| crystal | symmetry | functional | remark | net magnetic moment [μB per atom] |
|---|---|---|---|---|
| Cs16Cd8OTe15 | Pmn2_1, no. 31 | r2SCAN+rVV10 | - | 0.00 |
| clinopyroxene MgGeO3 | C2/c, no. 15 | HSE06 hybrid DFT | - | 0.00 |
| Al2Te5 | C2/m, no. 12 | r2SCAN+rVV10 | - | 0.00 |
| NaFe12Sb6 | P-31m | r2SCAN meta-GGA | - | 1.65 |
| Li3Cu4O8 | P-1, no. 2 | r2SCAN meta-GGA | the magnetic order is undecided | 0.07 |
| ZnI2 | P1, no. 1 | r2SCAN+rVV10 | - | 0.00 |
| Fe3As | Pm-3n, no. 223 | r2SCAN meta-GGA | - | 2.00 |
| AgBi4S7 | Cm | r2SCAN+rVV10 | - | 0.00 |
| Li2PbGeS4 | I-42m, no. 121 | r2SCAN meta-GGA | - | 0.00 |
| La2CuInSe5 | Cmc21 | r2SCAN+rVV10 | - | 0.00 |
| CsAgHfTeS2 | P21/m | r2SCAN meta-GGA | - | 0.00 |
| Al3SbTe2 | P3m1 | r2SCAN+rVV10 | - | 0.00 |
| PtSbPo | P2_13, no. 198 | r2SCAN meta-GGA | - | 0.00 |
| Os5B6 | P6_3/mmc, no. 194 | r2SCAN meta-GGA | - | 0.00 |
| Fe4GeSiB2 | I4/mcm, no. 140 | r2SCAN meta-GGA | - | 0.00 |
| Li2CdSnSe4 | I-42m, no. 121 | r2SCAN+rVV10 | - | 0.00 |
| Cr2HfO8 | P-1, no. 2 | r2SCAN+rVV10 | - | 0.00 |
| antiperovskite Na3OI | - | r2SCAN meta-GGA | - | 0.00 |
| HfTaTc2 | Fm-3m, no. 225 | r2SCAN meta-GGA | - | 0.00 |
| Tl3Cu2AlMo4O16 | I-42d | r2SCAN+U | - | 0.00 |
| karrooite (MgTi2O5) | Cmcm, no. 63 | HSE06 hybrid DFT | - | 0.00 |
| Zr4NbGe3 | I4/mcm, no. 140 | r2SCAN meta-GGA | - | 0.00 |
| MnMoN2 | Pbcm, no. 57 | r2SCAN meta-GGA | - | 0.00 |
| CaCr6Te13O36 | P3, no. 143 | r2SCAN meta-GGA | - | 0.00 |